| crystal | case | functional | remark | result |
|---|---|---|---|---|
| Ta-N scission by OH⁻ at an oxidized Ta nitride surface (aqueous, cluster model TaO(OH)2-NHTaO(OH)2) | 1 M etchant, +3 explicit H2O, hydrolytic cleavage | ωB97M-V/C-PCM//B3LYP-D4 | this method missed its lab check; the change with temperature is unreliable; the metal has fewer neighbors than in many solids, so may react far more easily than its film; the metal may hold too few waters; ωB97M-V's barriers on metals are below measured ones; forms with a further bridge, which can be much lower, were left out | log10 of the Eyring rate constant per bond (s⁻¹) at 80 °C and 1 M etchant 8.9 |
| Ge–O bond cleavage in Ge(OGeH3)(OH)2-OGeH3 (a cluster model of GeO2) by F⁻ in aqueous solution | associative attack at 1 molar etchant, with 3 more water molecules included explicitly | ωB97M-V/C-PCM//B3LYP-D4 | this method missed its lab check; the change with temperature is unreliable | log10 of the Eyring rate constant per bond (s⁻¹) at 80 °C and 1 M etchant 2.0 |
| aqueous cleavage of the Y-O bond of Y(OH)2(H2O)-OSi(OH)3 (a cluster model of a silicate of Y) by water | neat H₂O, hydrolytic route, 3 added explicit H₂O | LC-ωPBE-D3(BJ)/SMD//B3LYP-D4 | this method missed its lab check; the change with temperature is unreliable; the metal has fewer neighbors than in many solids, so may react far more easily than its film; the metal may hold too few waters; ωB97M-V's barriers on metals are below measured ones; forms with a further bridge, which can be much lower, were left out | log10 of the per-bond transition state theory rate in s⁻¹ at 80 °C in pure H2O 5.9; log10 of the per-bond transition state theory rate in s⁻¹ at 160 °C in pure H2O 6.9 |
| the aqueous cleavage of the Si-O bond of Si(CH3)2(CH2OC(O)(C(CH3)(=CH2)))-OCH3 by OH⁻ | 3 further explicit waters, etchant at 1 mol/L, associative path | LC-ωPBE-D3(BJ)/SMD//B3LYP-D4 | this method missed its lab check; the change with temperature is unreliable | log10 of the Eyring rate constant per bond (s⁻¹) at 80 °C and 1 M etchant 2.1 |